{"formula": "orthorhombic Ir3Ge4", "sg": "Pnma", "xc": "r²SCAN", "bulk modulus B [GPa]": 182}
{"formula": "monoclinic BeSnAsP", "sg": "Cc", "case": "Bi(Sn) center", "xc": "r2SCAN, against HSE06's band edges", "donor ionization energy ΔE_D from the conduction band edge [eV]": 0.80, "deepest defect transition level, from the nearer of the VBM and CBM [eV]": 0.59, "defect luminescence band maximum [eV]": 0.67, "classical capture barrier [eV]": 0.83}
{"formula": "CdNi8Co3(PO4)8", "sg": "P1", "xc": "r2SCAN+U", "remark": "the magnetic order is undecided", "net magnetic moment μ [Bohr magnetons per atom]": 0.13}
{"formula": "monoclinic ScHf3Si4", "sg": "Pm", "xc": "r²SCAN", "volume [Å³ per atom]": 17.1}
{"formula": "rhombohedral MgPdF6", "sg": "R-3", "xc": "r2SCAN+rVV10", "net magnetic moment μ [Bohr magnetons per atom]": 0.00}
{"formula": "rhombohedral Ni3Si4", "sg": "R-3m", "xc": "r²SCAN", "remark": "with most of the surface rearranged", "elongation of the equilibrium crystal shape": 1.01, "flatness of the crystal's equilibrium form": 1, "dominant facet family's share of the equilibrium crystal shape (ECS) area [%]": 36, "area-averaged γ of the equilibrium crystal shape (ECS) [J/m^2]": 1.498, "E_f of a 5 nm nanoparticle [eV atom⁻¹]": -0.222, "sphericity (Wulff construction)": 0.94}
{"formula": "Ba3Ni2O7", "sg": "I4/mmm", "xc": "r²SCAN", "formation energy from the elements [eV atom⁻¹]": -1.91}
{"formula": "orthorhombic Ag3AsSe4", "sg": "Pmn21", "xc": "r2SCAN+rVV10", "volume [Å³ per atom]": 24.6}
{"formula": "orthorhombic NbMo", "sg": "Cmmm", "case": "(101) face", "xc": "r²SCAN", "vacuum work function [eV]": 3.86}
{"formula": "hexagonal YRh2Si", "sg": "P63/mmc", "case": "(11-24) face", "xc": "r2SCAN+rVV10", "vacuum work function [eV]": 4.03}
{"formula": "monoclinic GdSbI6", "sg": "C2", "xc": "r2SCAN+rVV10", "calculated bandgap energy [eV]": 2.26}
{"formula": "orthorhombic TbAu6Zn6", "sg": "Immm", "xc": "r²SCAN", "ρ [g/cm^3]": 13.29, "energy above the lowest-energy combination of other phases [meV/atom]": -12, "N(E_F) [per eV per atom]": 0.29}
{"formula": "orthorhombic NaAu2Si", "sg": "Pnma", "xc": "r²SCAN", "volume [Å³ per atom]": 18.7}
{"formula": "tetragonal Tl2HgSnSe4", "sg": "I-42m", "case": "carriers: electrons", "xc": "HSE06", "HSE06 electron effective mass along the lightest direction [m_0]": 0.46, "HSE06 electron effective mass along the heaviest direction [m_0]": 0.56, "assured HSE06 electron DOS effective mass [m_0]": 0.51, "HSE06 Fermi surface complexity factor for electrons": 1, "assured electron complexity factor (HSE06)": 1, "HSE06 minimum direct CB1–CB2 splitting near the CBM [eV]": 1.31}
{"formula": "cubic Sm3Ni6Ga2", "sg": "Im-3m", "case": "(310) face, ISPIN = 1", "xc": "r²SCAN", "E_surf [J/m^2]": 1.49}
{"formula": "monoclinic La16CoO16Se3S8", "sg": "Cm", "xc": "r²SCAN", "ρ [g/cm^3]": 5.60, "energy above the lowest-energy combination of other phases [meV/atom]": 94, "crystal binding energy relative to isolated atoms [eV atom⁻¹]": 6.36}
{"formula": "tetragonal Al2GeSe", "sg": "I-42d", "xc": "HSE06+D3", "calculated bandgap energy [eV]": 1.74}
{"formula": "monoclinic SrCrTeO6", "sg": "C2", "xc": "r2SCAN+U", "shear modulus μ [GPa]": 46, "E [GPa]": 121}
{"formula": "Pd2TiIn", "sg": "Fm-3m", "case": "neutral Pd vacancy", "xc": "r2SCAN with the RPA's correction", "formation energy of a neutral Pd vacancy including the random phase approximation correction [eV]": 1.74}
{"formula": "monoclinic Li9Sc26Ru18", "sg": "Cm", "xc": "MS2", "formation energy from the elements [eV atom⁻¹]": -0.37}
{"formula": "MgTi3N", "sg": "Pm-3m", "case": "neutral N vacancy", "xc": "r²SCAN", "M_tot(with vacancy) − M_tot(pristine) [μB]": 3.34}
{"formula": "monoclinic Mg16Hf7MoO32", "sg": "C2/m", "xc": "r²SCAN", "formation energy from the elements [eV atom⁻¹]": -3.14}
{"formula": "K2MgSe2", "sg": "Ibam", "xc": "r2SCAN+rVV10", "calculated bandgap energy [eV]": 2.98}
{"formula": "orthorhombic PbTiO3", "sg": "Amm2", "xc": "HSE06", "calculated bandgap energy [eV]": 3.09}
{"formula": "hexagonal CaPt3Cu2", "sg": "P6/mmm", "xc": "r²SCAN", "net magnetic moment μ [Bohr magnetons per atom]": 0.00}
{"formula": "trigonal Ga4V2O9", "sg": "P-3c1", "xc": "a search for hops corrected in HSE06 (with a learned potential, which alone relaxed some or all structures)", "HSE06 hydrogen interstitial migration energy for three-dimensional diffusion [eV]": 0.879}
{"formula": "monoclinic InGaTe3", "sg": "Cc", "xc": "HSE06", "calculated E_g (direct) [eV]": 1.42, "calculated band gap with SOC [eV]": 1.17}
{"formula": "orthorhombic LuRuB2", "sg": "Pnma", "case": "(100) face", "xc": "r²SCAN", "vacuum work function [eV]": 2.92}
{"formula": "trigonal Ti3MoIr2", "sg": "P-3m1", "case": "O(i) center", "xc": "r²SCAN", "single-atom oxygen binding energy in the host [eV]": 1.70, "relaxation volume of one O interstitial [Å³]": 8.4, "ΔM_tot of the cell on adding one O atom [μB]": 0.00}
{"formula": "hexagonal SrPd5", "sg": "P6/mmm", "xc": "GGA-PBEsol", "area-averaged γ of the equilibrium crystal shape (ECS) [J/m^2]": 1.491, "dominant facet family's share of the equilibrium crystal shape (ECS) area [%]": 29, "flatness of the crystal's equilibrium form": 1, "elongation of the equilibrium crystal shape": 1.14, "sphericity (Wulff construction)": 0.98, "E_f of a 5 nm nanoparticle [eV atom⁻¹]": -0.137}
{"formula": "orthorhombic MgSiN2", "sg": "Pna21", "xc": "TASK", "TASK-calculated energy separation between the lowest direct gap and the fundamental gap [eV]": 0.40}
{"formula": "Mg3AuAl4(HPO4)4(PO4)4·8H2O", "sg": "P1", "xc": "r²SCAN", "remark": "the magnetic order is undecided", "maximum magnetic moment on an individual atom [μB]": 0.56, "μ_0M_s [T]": 0.02, "energy of the lowest non-ferromagnetic order relative to the ferromagnetic state [meV per magnetic atom]": 0.0}